Computed values

ReZrSi (#189), r2SCAN structure | r2SCAN + SOC + Boltzmann transport with a constant relaxation time (remark: the same calculation in r2SCAN missed its lab check on Hall coefficients for a constant mean free path; so anisotropic that a polycrystal's value can lie far from the mean) | low-field ordinary Hall constant at 295 K for a field applied along the a direction (positive if hole-like) 9.08 ×10⁻¹⁰ m³/C | low-field ordinary Hall coeff. (295 K, B ∥ c, n-type negative) 17.6 ×10⁻¹⁰ m³/C | orientation-averaged normal Hall coefficient at 295 K (low field, negative for n-type conduction) 11.9 ×10⁻¹⁰ m³/C
a free-standing (100) film of 6 cation layers cut from monoclinic (P21/c) Hf0.5Zr0.5O2, Hf and Zr in alternate planes, with 2 HCl taken up on each face per 27 Å² cell | HSE06 on r2SCAN+rVV10 geometries (remark: not checked against measurements; sensitive to the arrangement of H; the k-mesh can miss a band edge) | ionisation energy I (mean of top and bottom faces) 8.57 eV | mean of the top- and bottom-surface EAs 3.91 eV | theoretical band gap (counting any surface states) 4.7 eV
TaN (#225), in tension along [111], other stresses relaxed | r2SCAN (remark: in r2SCAN the structure is unstable, or nearly so, even before it's strained) | σ_true at 15% tensile strain 19.0 GPa | σ_true at 17.5% tensile strain 26.1 GPa | σ_true at 20% tensile strain 34.8 GPa | σ_true at 22.5% tensile strain 44.1 GPa | σ_true at 25% tensile strain 53.5 GPa | σ_true at 27.5% tensile strain 62.5 GPa
gas-phase dissociative electron attachment e⁻ + Mo(EtCp)(CO)(NO) → Mo(CO)(NO)⁻ + EtCp | B2GP-PLYP-D3(BJ)//ωB97X-D3(BJ) (remark: not checked against measurements) | thermochemical threshold at 0 K 3.74 eV
Pt adatom defect in free-standing monolayer WSe2 (2H phase) | r2SCAN+rVV10 (remark: not checked against measurements) | ΔH_f(q = 0) vs fcc Pt 3.42 eV
amorphous In-Ga-Zn oxide (In:Ga:Zn = 1:1:4), O atom (bonded to 1 In, 1 Ga and 2 Zn; 3.23 Å from the defect) at an O vacancy (charge +2; the missing O was bonded to 4 Zn; nearest metals Zn at 2.0 Å, Zn at 2.1 Å, Zn at 2.2 Å, Zn at 2.8 Å and Zn at 3.3 Å) | r2SCAN (remark: not checked against measurements; a learned potential made the glass; without the cell's charged background, about 0.2 eV higher per unit of positive charge; with the core hole its sign may differ) | initial-state O 1s core-level shift (CLS) from the mean O binding energy in the defect-free film 0.21 eV | initial-state O 1s core-level binding energy shift relative to the same atom in the defect-free structure 0.11 eV
Si, substitutional B atom paired with Mn at an interstitial site (B_Si–Mn_i), in its lowest form at each charge | HSE06 | change in defect formation energy at -1.5% volumetric strain under hydrostatic deformation, charge state 0 -96 meV | change in defect formation energy at +1.5% volumetric strain under hydrostatic deformation, charge state 0 91 meV | formation energy shift for q = 0 under -2% in-plane biaxial strain on (001), energetically preferred orientation -192 meV | formation energy shift for q = 0 under +2% in-plane biaxial strain on (001), energetically preferred orientation 117 meV | ΔE_form (-1% strain, uniaxial stress ∥ [110], q = 0, most stable orientation) -51 meV | ΔE_form (+1% strain, uniaxial stress ∥ [110], q = 0, most stable orientation) 17 meV
F/NH-terminated β-Si3N4(0001) (6.0 F/nm², 6.0 NH/nm²), etch step (*N)2(*NH)SiF + HF(g) → (*N)2SiF2···*NH2 (HF adding across the Si-N back bond (to *NH)), 1.50 nm² cell | r2SCAN+rVV10 | Si-F distance at the transition state (a bond that the reaction forms) 2.13 Å | N-H distance at the transition state (a bond that the reaction forms) 1.16 Å | scissile F–H bond length in the transition structure 1.25 Å | transition-state imaginary frequency ν‡ (lower limit) 507 cm^-1
Re3Ge7 (#63), r2SCAN structure, axes a < b < c | r2SCAN + Boltzmann transport with a constant mean free path (remark: this method missed its lab check; so anisotropic that a polycrystal's value can lie far from the mean) | n_H(295 K) from the magnitude of the mean Hall coefficient 0.391 ×10²² cm⁻³ | carrier Hall mobility normalised to a mean free path of 1 nm at 295 K 2.14 cm2/V·s
alpha-Al2O3 (R-3c), Fe on Al's site, charge +1, spin 1, about C1 symmetry, nucleus: O with 3 Al at 1.89 to 2.01 Å and 1 Fe at 1.91 Å, 1.91 Å from the atom with the most spin | PBEsol on HSE06 geometries | Fermi contact hyperfine coupling a_iso of ¹⁷O -0.56 MHz | anisotropic ¹⁷O hyperfine coupling constant b (A∥ = a + 2b) 2.47 MHz | C_Q(¹⁷O) -3.87 MHz | site spin magnetisation (Voronoi-cell integration) 0.008 electrons
MnP-type PtSi(010) / N-terminated rock-salt TiN(111) (7 atomic planes) / MnP-type PtSi(010) junction, listed from the bottom up, matched at 3:13:3 surface cells, strained by up to 2.8%, each crystal's close-packed rows turned from the last one's by 1° then 1° | r2SCAN (remark: an idealized interface; a lower structure may exist) | out-of-plane separation Δz between the adjoining surfaces of TiN and the upper PtSi 1.73 Å | shortest N-Si distance across the top TiN/PtSi interface 1.72 Å | shortest N-Pt distance across the top TiN/PtSi interface 2.05 Å | shortest Ti-Si distance across the top TiN/PtSi interface 2.58 Å | shortest Ti-Pt distance across the top TiN/PtSi interface 3.07 Å
Ti⁻ production from gas-phase TiO by electron attachment with O atom loss | PBE0-D3(BJ)//ωB97X-D3(BJ) (remark: not checked against measurements) | thermochemical threshold at 0 K 6.53 eV
acetic acid adsorbed on clean Ti(0001), coverage 0.84 per nm², intact | r2SCAN+rVV10 (remark: the slab's magnetism is unchecked; the slab's magnetism is probably much exaggerated; at best metastable, as a reacted form is lower in r2SCAN+rVV10; some Bader basins are ill defined) | adsorbate net charge from Bader analysis -1.34 e
Re adatom on free-standing graphene with a H-passivated six-atom pore (one ring missing), one H on each of the 6 rim atoms | r2SCAN+rVV10 (remark: not checked against measurements; a trap on the path costs more to leave; assumes that the spin changes freely) | energy barrier for passing through the monolayer from the landing site 0.61 eV
gaseous Si(allyl)Cl3, name: (allyl)trichlorosilane | binary-encounter-Bethe (BEB) theory on Hartree-Fock orbitals with an ωB97M-V threshold (remark: not checked against measurements) | total electron ionization cross section at 10 eV 0.0396 Å² | total electron ionization cross section at 12 eV 0.352 Å² | total electron ionization cross section at 15 eV 1.81 Å² | total electron ionization cross section at 20 eV 6.00 Å² | total electron ionization cross section at 30 eV 12.1 Å² | total electron ionization cross section at 50 eV 17.3 Å²
a-In–Ga–Zn–O with cation ratio In:Ga:Zn = 3:1:2, O atom (bonded to 2 In and 1 Zn; 3.85 Å from the defect) at interstitial H (charge -1; as H on metal; nearest metals Zn at 1.8 Å, In at 1.9 Å, In at 2.8 Å, Zn at 3.1 Å and Ga at 3.3 Å) | r2SCAN (remark: not checked against measurements; a learned potential made the glass; usually not the lowest form at this charge; without the cell's charged background, about 0.2 eV higher per unit of positive charge; with the core hole its sign may differ) | initial-state O 1s core-level shift (CLS) from the mean O binding energy in the defect-free film -0.25 eV | initial-state O 1s core-level binding energy shift relative to the same atom in the defect-free structure -0.15 eV
clean (10-10) surface of InN, reaction Si (adatom) + In (top layer) → Si (top layer) + In (adatom) (an adatom's exchange into the top layer), 1.61 nm² cell | HSE06-D3(BJ)//r2SCAN+rVV10 (remark: not checked against measurements; a carrier lies partly on the slab's underside; its electronic state is in doubt) | forward barrier from an intermediate state 1.00 eV | energy barrier of the reverse step 3.18 eV
gas-phase dissociative ionization e⁻ + GeCpMe3 → GeMe3 + Cp⁺ + 2 e⁻ | B2GP-PLYP-D3(BJ)//ωB97X-D3(BJ) (remark: not checked against measurements) | thermochemical threshold at 0 K 11.06 eV
F loss from MoF6* to give MoF5* and F* on the Si-terminated (10-11) facet of hexagonal-phase MoSi2 | rev-vdW-DF2 (remark: this method puts whole depositions too far uphill; the surface itself rearranges) | reaction energy with each species adsorbed separately -0.92 eV
4H-SiC (#186), native C interstitial paired with O at an interstitial site (C_i–O_i), 4H polytype, charge 0, C1 symmetry, local vibrational mode: the 6th highest of 6, in a phonon gap | r2SCAN | mode kinetic energy fraction on the defect O 0.26 | squared amplitude of the normalized mass-weighted eigenvector on a Si atom 1.72 Å from the defect C 0.19 | squared amplitude of the normalized mass-weighted eigenvector on a Si atom 1.66 Å from the defect O 0.07 | squared amplitude of the normalized mass-weighted eigenvector on a C atom 1.48 Å from the defect O 0.06 | angle between the c axis and the displacement of the defect O atom 76 deg
scandium and niobium co-doped tetragonal-phase ZrO2 (P42/nmc), at 3.12% and 3.12% of cation sites, respectively, stress-free, one quasi-random Zr30ScNbO64 cell | LDA (remark: not checked against measurements) | average high-frequency dielectric constant ε_∞ 5.62
molecular N2 interstitial defect in a-InGaZnO4, charge 0, as an N2 molecule, with N bonded to no metal, and N bonded to Zn at 2.38 Å | r2SCAN (remark: a learned potential made the glass) | N–N bond distance 1.096 Å | wavenumber of the highest harmonic normal mode of the defect in a frozen host 2366 cm^-1 | average net Bader charge on that N -0.04 e
monoclinic Ga2O3, substitutional N on the O site paired with substitutional N on the O site (N_O–N_O), charge +1, spin 1/2, on the O site with 3 Ga at a mean 1.87 Å and the O site with 3 Ga at a mean 1.87 Å, about C2h symmetry, nucleus: Ga with 6 O at 1.93 to 2.08 Å, 3.74 Å from the atom with the most spin, mean of 4 alike | PBEsol on HSE06 geometries (remark: this charge is never the stable one; the isotropic part lacks core polarization) | Fermi contact term for ⁶⁹Ga -4.60 MHz | axial hyperfine coupling constant b of ⁶⁹Ga (with A∥ = a + 2b) 0.45 MHz
Si + Sb system (two neutral atoms in free space), lowest electronic state found, classical scattering by the repulsive part of the potential, Si striking Sb at rest, by laboratory energy | scalar-relativistic r2SCAN (remark: not checked against measurements; the basis may hold a barely bound electron too tightly) | cross-section for nuclear stopping at an energy of 3692 eV 665 eV Å²
Cl⁻ production by DEA to gas-phase AlCl3(PH3) with AlCl2(PH3) as the neutral fragment | ωB97M-V//ωB97X-D3(BJ) (remark: not checked against measurements) | thermochemical threshold at 0 K 1.70 eV
α-cristobalite SiO2(101) with 4.9 single silanols per nm², surface O atom (bonded to Si, and to Hf of the adsorbate; 0.3 Å below the adsorbate-free surface's top heavy atom) beside the adsorbed product of the step O-HfCl3* + H2Se → O-HfCl2(SeH)* + HCl (earlier: HfCl4 binds at O-H and loses Cl as HCl), coverage 0.61 per nm² | r2SCAN on r2SCAN+rVV10 geometries (remark: the product may have lower forms) | ground-state QTAIM charge of O -1.43 e | net Bader charge of the core-ionized oxygen atom, core-hole charge included -0.82 e
C on O's site in a stack of amorphous HfO2 between Pt(111) electrodes, 1.2 Å from the electrode's outer plane at interface 1, at a site bonded to 2 Hf + 1 Pt, 9.9×10¹³ per cm² | LAK (remark: one site in one model; the defect moves or rebonds away from this site; includes another atom's leaving its site; run without spin) | electrons donated by the defect to the electrode (Bader) 1.43 | Bader effective charge of the C atom (negative = electrons gained) 0.61 e
α-MoO3(010) (initially bare) at a coverage of 7.0 HF/nm², removal of one surface atom as H2O(g), 1.29 nm² cell | HSE06//r2SCAN+rVV10 (remark: not checked against measurements; a rebuilt layer, which a real surface needn't reach; an upper bound; the slab may be too thin) | E_removal (easiest site found, any ligands from the surface) 0.60 eV
reaction Co(Me-amd)2* → Co(Me-amd)* + Me-amd* on Co/Si-terminated CoSi(100), Me-amd: N,N'-dimethylacetamidinate | optB88-vdW//rev-vdW-DF2 (remark: the same calculation in rev-vdW-DF2 missed its lab check; the barrier may be far too high, as the path may not begin at the reactant's lowest pose; DFT didn't follow the whole path) | forward barrier E_a,fwd, referenced to the adsorbed reactant 1.58 eV | E_TS relative to the gas-phase reactant -3.32 eV
lone Mo ad-atom on Ir(100) | r2SCAN+rVV10 | distance to the closest Ir atom at the energetically most favorable site 2.45 Å | height above the topmost atom of the clean surface at the most stable adsorption site 1.59 Å | Bader charge at the preferred adsorption site 0.89 e | absolute value of the Hirshfeld-projected spin moment on the adatom, most stable site 0.00 μ_B
amorphous HfO2 with 6.7 OH per nm², reaction O-H* + RuCpEt(CO)2 → O-RuEt(CO)2* + CpH (RuCpEt(CO)2 = dicarbonyl(cyclopentadienyl)(ethyl)ruthenium), 1.19 nm² cell, gas at 10 Pa | transition-state theory on HSE06-D3(BJ)//r2SCAN+rVV10 (remark: r2SCAN+rVV10 missed its lab check on sticking probabilities; a higher saddle may lie on the way; one patch of a glass that a learned potential made) | Arrhenius activation energy of the reaction from the adsorbed state at 250 °C 1.52 eV | log10(k/s⁻¹) from the adsorbed state at 250 °C -2.3 | lg(k_rev/s⁻¹), T = 250 °C 7.3 | log10 of the reactive uptake coefficient at 250 °C -9.5
gaseous MoHF3⁺, doublet, cation of: trifluorohydridomolybdenum | ωB97X-D3(BJ) | ∠(F–Mo–H)_max 100 deg